Calculated properties

According to MACE-MPA-0 (machine-learned potential), a V(Ga)⁰ center in In₂GaAlO₄ (P-3m1, trigonal) (pure-element reservoirs, 32-atom supercell) has a ΔEf of 5.94 eV.
According to SevenNet-l3i5 (machine-learned potential), a V(Al)⁰ center (site 1 of 2) in InGaAl₂O₆ (R3, rhombohedral) (pure-element reservoirs, 40-atom supercell) has a ΔEf of 11.06 eV.
At the PET-OMat-S (machine-learned potential) level, a V(As)⁰ center (site 1 of 7) in Ga₃Al₄As₇ (Cm, monoclinic) (pure-element reservoirs, 42-atom supercell) shows a ΔEf of 3.54 eV.
According to r²SCAN, an Al(Sb)⁰ center in GaAl₂As₂Sb (P3m1, trigonal) (pure-element reservoirs, 24-atom supercell) (remark: doubtful) has a ΔEf of 2.17 eV.
At the PET-MAD-S 1.6 (machine-learned potential) level, a neutral Al vacancy (next to 8 Al, 2 Nb and 2 Ta) in TaNbAl6 (C2/m) (24-atom cell, from the pure elements) shows a ΔEf of 2.02 eV.
At the GGA-PBE level, a Sr(Bi)⁰ center in Sr₄Bi₃ (I-43d, cubic) (28-atom cell, Bi-rich growth conditions) (remark: doubtful: it includes the strain energy of another functional's geometry) shows a ΔEf of 3.26 eV.
According to GGA-PBEsol, a Mg(Li)⁰ center in orthorhombic lithium magnesium nitride (pure-element reservoirs, 24-atom supercell) has a ΔEf of 1.70 eV.
At the DFT-LDA level, a V(Se)⁰ center (site 2 of 2) in ordered CdSe₀.₅Te₀.₅ (P2, monoclinic) (pure-element reservoirs, 24-atom supercell) shows a ΔEf of 2.74 eV.
At the r²SCAN+rVV10 level, a V(Pb)⁰ center in cotunnite (lead dichloride) (24-atom cell, Cl-rich growth conditions) (remark: doubtful: it includes the strain energy of another functional's geometry) shows a ΔEf of 0.62 eV.
According to r²SCAN, a neutral Al vacancy (5-fold site) in Al2O3 (R3m) (35-atom cell, O-rich) has a ΔEf of 3.91 eV.
At the GGA-PBE level, a Si(C)⁰ center (site 1 of 6) in PbSi₅C₆ (P3m1, trigonal) (pure-element reservoirs, 36-atom supercell) (remark: doubtful: it includes the strain energy of another functional's geometry) shows a ΔEf of 3.23 eV.
At the GGA-PBEsol level, a V(O)⁰ center in lanthanum oxyselenide (C2/m, monoclinic) (+1% biaxial (10-10) strain, 30-atom supercell, elemental reference states) shows a ΔEf of 6.34 eV.
At the DFT-LDA level, a V(Sn)⁰ center (site 1 of 2) in SnGeSiN₄ (Pm, monoclinic) (pure-element reservoirs, 28-atom supercell) (remark: doubtful: it includes the strain energy of another functional's geometry) shows a ΔEf of 7.28 eV.
According to PET-OMat-S+D3(BJ) (machine-learned potential), a V(In)⁰ center in InAlAsSb (R3m, rhombohedral) (pure-element reservoirs, 28-atom supercell) has a ΔEf of 3.05 eV.
According to GGA-PBEsol, a neutral As vacancy in GaAs (Cmc21) (under +1% of biaxial strain in the (10-10) plane, 32-atom cell, As-rich) has a ΔEf of 3.12 eV.
According to SCAN, a V(Sc)⁰ center (site 2 of 3) in Sc₅AlN₆ (P2/m, monoclinic) (pure-element reservoirs, 24-atom supercell) (remark: doubtful: it includes the strain energy of another functional's geometry) has a ΔEf of 10.29 eV.